Within vdW-DF-cx, AlInCu2O4 (No. 12) (+1.5% shear strain between [001] and [010]) is found to have a calculated E_g of 0.94 eV. A freestanding sheet of GaTe (gallium(II) telluride) was studied in DFT (r2SCAN), where its calculated E_g equals 1.81 eV. Within DFT (PBEsol), NbTaGe2Si2 (No. 8) is found to have a calculated E_g of 0.00 eV. ZnK6Se4 (No. 186) (at 1.5 GPa) was studied in HSE06@PBE, where its calculated E_g equals 2.62 eV.